Simulation summary

a-Ta2O5 (4.7 OH/nm²), MoCl5 adsorbed on a full inhibitor layer of ethanol (bound by EtOH + OH* → C2H5O* + H2O; 4.7 per nm²), less one molecule per cell,, 1.27 nm² cell
functional: transition-state theory on rev-vdW-DF2//r2SCAN+rVV10
remark: not checked against measurements; it binds more strongly between the inhibitors; one patch of a glass that a learned potential made; rates may be too high at low temperature; the slab has a lower form; with estimated vibrations
log10 of the molecular desorption rate constant in s⁻¹ at 250 °C: 7.8
log10 of the molecular desorption rate constant in s⁻¹ at 400 °C: 9.7
log10 of the molecular desorption rate constant in s⁻¹ at 550 °C: 10.9

bare Ru(0001), reaction [C4H9S]* + Si(OH)(OtBu)3 → OH* + [C4H9S]Si(OtBu)3 (Si(OH)(OtBu)3 = tris(tert-butoxy)(hydroxy)silane) at a full inhibitor layer of butanethiol (bound by BuSH → C4H9S* + ½ H2; 5.7 per nm²), 1.57 nm² cell
functional: optB88-vdW//r2SCAN+rVV10
remark: not checked against measurements; a surface atom is drawn up, over an unknown barrier; an inhibitor lifts off the surface, over an unknown barrier; from a constrained structure, not a true saddle; its electronic state is in doubt
transition-state energy referenced to the reactants at infinite separation: 6.98 eV
Ea from the adsorbed state: 7.96 eV

clean tungsten (110) surface, reaction [C6H6N]* + WF6 → F* + [C6H6N]WF5* at a full inhibitor layer of aniline (bound by aniline → C6H6N* + ½ H2; 2.7 per nm²), 1.48 nm² cell, gas at 10 Pa
functional: transition-state theory on optB88-vdW//r2SCAN+rVV10
remark: not checked against measurements; from a constrained structure, not a true saddle; the adsorbed precursor is ionized, so this holds only at about one per cell; the product can fall back, so it assumes a further step that takes 1 s; with estimated vibrations
lg(r_net / s⁻¹) per site, competing pathways excluded, T = 250 °C: -4.6
lg(r_net / s⁻¹) per site, competing pathways excluded, T = 400 °C: -6.4
lg(r_net / s⁻¹) per site, competing pathways excluded, T = 550 °C: -7.6

clean copper (111) surface, reaction Ir(MeCp)(chd) → Ir(chd)* + MeCp* (Ir(MeCp)(chd) = (1,3-cyclohexadiene)(methylcyclopentadienyl)iridium) at a full inhibitor layer of aniline (bound by aniline → C6H6N* + ½ H2; 5.4 per nm²), 1.48 nm² cell, gas at 10 Pa
functional: transition-state theory on optB88-vdW//r2SCAN+rVV10
remark: not checked against measurements; a surface atom is drawn up, over an unknown barrier; from a constrained structure, not a true saddle; the final products' energy is unknown; with estimated vibrations
lg(r_net / s⁻¹) per site, competing pathways excluded, T = 150 °C: -32.4
lg(r_net / s⁻¹) per site, competing pathways excluded, T = 250 °C: -26.4
lg(r_net / s⁻¹) per site, competing pathways excluded, T = 350 °C: -22.2